Calculated properties

An O atom (bonded to 2 In and 1 Zn; 2.90 Å from the defect) at interstitial H (charge +1; as a hydroxyl; nearest metals Zn at 2.3 Å, Zn at 2.5 Å, In at 2.5 Å, In at 2.7 Å and In at 2.9 Å) in a-InGaZnO (In:Ga:Zn = 5:1:6) was studied in r²SCAN (remark: such values missed their lab check; a learned potential made the glass), where its quadrupole coupling C_Q of ¹⁷O equals 5.08 MHz and its field-gradient asymmetry η equals 0.29.